Calculated properties

With RPBE//r2SCAN+rVV10, we obtain for the ligand transfer F* + SiCl4 → Cl* + SiFCl3, which hands Cl to a top Al atom (originally bonded to 3 O and 3 F; already with 1 Cl in place of as many F) on α-Al2O3(0001) slab with a fluorinated surface holding 15.3 F per nm² (1.37 nm² supercell) (remark: not checked against measurements; a surface atom is also pulled from its site) a reaction energy from the separated reactants to the adsorbed products, before desorption of 1.03 eV.
With RPBE//rev-vdW-DF2, we obtain for the reaction Rh(EtCp)(chd)* + O* → Rh(cyclo[CH2CHCHCHCHCH])(EtCp)* + OH* on Rh(111) (chd: 1,3-cyclohexadiene) (remark: this method puts whole depositions too far uphill) a reaction energy at infinite separation of the adsorbed species of -0.62 eV.
With RPBE//rev-vdW-DF2, we obtain for the reaction SiH2Br* → SiHBr* + H* on Si-terminated TiSi(210) (axes b < c < a) (remark: not checked against measurements) a reaction energy at infinite separation of the adsorbed species of 0.21 eV.
With rev-vdW-DF2, we obtain for CHCHCHCHCHC* decomposition to CHCHCHC* + C2H2* on an Al-terminated γ-TiAl(110) slab (remark: not checked against measurements) a reaction energy at infinite separation of the adsorbed species of -0.67 eV.
With r2SCAN+rVV10//rev-vdW-DF2, we obtain for the reaction MoH* → Mo* + H* on Mo/N-terminated β-Mo2N(001) (remark: this method puts whole depositions too far uphill) a reaction energy at infinite separation of the adsorbed species of 0.31 eV.
With r2SCAN+rVV10//rev-vdW-DF2, we obtain for the loss of one H atom from adsorbed C2H4 to the Cu(111) surface, leaving CH2CH* and H* (remark: not checked against measurements) a reaction energy at infinite separation of the adsorbed species of 0.49 eV.
With optB88-vdW//rev-vdW-DF2, we obtain for the loss of one H atom from adsorbed CHNHCHC to the Ni(111) surface, leaving CCHNHC* and H* (remark: not checked against measurements) a reaction energy at infinite separation of the adsorbed species of -0.26 eV.
With HSE06-D3(BJ)//r2SCAN+rVV10, we obtain for the reaction SiH2Cl* → SiHCl* + H* (decomposition of an adsorbed fragment; the group's H moves to a surface Si atom that is bonded to its site, and its Si atom bonds to a surface Si atom that is bonded to its site) at neighbouring atoms of two dimers in one row (Si-SiH2Cl and Si-Cl) on otherwise clean silicon (001)-(2×1) surface (2.36 nm² supercell) (remark: not checked against measurements; a bare dimer is flat rather than buckled in some state) a net energy change on reaction, ΔE of -0.17 eV.
With ωB97M-V//r2SCAN+rVV10 with a CCSD(T) cluster correction, we obtain for the etch step (*CH2)(*O)2SiF + CH3F(g) → (*O)2SiF2 + *CH2(CH3) (CH3F breaking the Si-C back bond; CH2 in place of one of the site's O neighbours) on hydroxylated low-cristobalite SiO2(101) with 4.9 non-geminal silanols per nm² (1.63 nm² supercell) (remark: not checked against measurements; the product probably lies well above its usual form) an energy of reaction, separated reactants to product of -1.10 eV.
With optB88-vdW//rev-vdW-DF2, we obtain for the reaction AlCpI* → AlI* + (Cp)* on Al-terminated Al3Ta(110) (remark: this method puts whole depositions too far uphill; the surface itself rearranges) a reaction energy at infinite separation of the adsorbed species of 0.33 eV.
With rev-vdW-DF2, we obtain for Mo(CH3)Cl4* + H* -> MoCl4* + CH4* on Mo (321) (remark: this method puts whole depositions too far uphill) a reaction energy at infinite separation of the adsorbed species of -0.23 eV.
Calculations on the reaction Ir(cyclo[C(CHCH3)CHCHCHCH])(cod)* → Ir(cod)* + cyclo[C(CHCH3)CHCHCHCH]* on Si-terminated IrSi(011) (axes b < a < c) (cod: 1,5-cyclooctadiene) with RPBE//rev-vdW-DF2 (remark: this method puts whole depositions too far uphill) yield a reaction energy at infinite separation of the adsorbed species of -1.30 eV.